Calculated properties

With HSE06 hybrid DFT, we obtain for BaCaCu2Si2 (P-3m1) an average DOS within approximately ±0.2 eV of the Fermi level of 0.582 states/eV per atom.
With MS-B86bl, we obtain for MoNiAl2 (P4mm) an average DOS within approximately ±0.2 eV of the Fermi level of 0.501 states/eV per atom and an average band velocity magnitude at E_F of 4.320 10⁵ m/s.
Calculations on cobalt distannide (I4/mcm) with DFT (PBEsol) yield an average DOS within approximately ±0.2 eV of the Fermi level of 0.491 states/eV per atom.
Calculations on B4N2AsP (Pm) (P = 3 GPa) with AM05 yield an average DOS within approximately ±0.2 eV of the Fermi level of 0.043 states/eV per atom.
With vdW-DF-C09, we obtain for TiOsTl2 (F-43m) an average DOS within approximately ±0.2 eV of the Fermi level of 0.812 states/eV per atom and an average band velocity magnitude at E_F of 2.888 10⁵ m/s.
With HSE06 hybrid DFT, we obtain for ScIr2Al3 (P6/mmm) an average DOS within approximately ±0.2 eV of the Fermi level of 0.458 states/eV per atom.
With AM05, we obtain for Si3C (Pmn2_1) (under biaxial strain of -0.5% in the (100) plane) an average DOS within approximately ±0.2 eV of the Fermi level of 0.119 states/eV per atom, a total energy per atom referenced to zero strain of 0.608 meV/atom and a mean biaxial stress (tension positive) of -1.432 GPa.
With r²SCAN-L, we obtain for NbCuAg (P6_3/mmc) an average DOS within approximately ±0.2 eV of the Fermi level of 0.333 states/eV per atom.
Calculations on ScHf3Ta2 (P-62m) with DFT-LDA yield an average DOS within approximately ±0.2 eV of the Fermi level of 1.244 states/eV per atom.
With HISS, we obtain for ZrNi2Si2 (I4/mmm) an average DOS within approximately ±0.2 eV of the Fermi level of 0.318 states/eV per atom.
With DFT (PBEsol), we obtain for BeCuAgGeTe4 (I-4) an average DOS within approximately ±0.2 eV of the Fermi level of 0.226 states/eV per atom.
With optB86b-vdW, we obtain for Ti4Mo (R-3m) an average DOS within approximately ±0.2 eV of the Fermi level of 1.186 states/eV per atom.
Calculations on Ba4MgZn (P4/mmm) with DFT (PBEsol) yield an average DOS within approximately ±0.2 eV of the Fermi level of 1.090 states/eV per atom, a modulus of rigidity (Hill average) of 10.42 GPa, a Young's modulus E in the Hill approximation of 25.08 GPa, an elastic stiffness coefficient c11 of 28.45 GPa, an elastic stiffness coefficient c12 of 6.93 GPa and an elastic stiffness coefficient c13 of 8.50 GPa.
Calculations on HfAs (R3m) with DFT (PBEsol) yield an average DOS within approximately ±0.2 eV of the Fermi level of 0.210 states/eV per atom, an orientationally averaged unscreened plasma frequency of 1.741 eV, an unscreened plasma energy in the basal plane of 1.830 eV, a c-axis Drude plasma frequency of 1.548 eV, a product of resistivity and electron mean free path, averaged over directions of 60.77 10⁻¹⁶ Ω m² and a basal-plane ρλ of 54.11 10⁻¹⁶ Ω m².
With r2SCAN meta-GGA, we obtain for Nb4AlC2As (P-6m2) an average DOS within approximately ±0.2 eV of the Fermi level of 0.359 states/eV per atom.
Calculations on Hf2Mo (I4/mmm) with DFT (PBEsol) yield an average DOS within approximately ±0.2 eV of the Fermi level of 1.411 states/eV per atom and an average band velocity magnitude at E_F of 3.307 10⁵ m/s.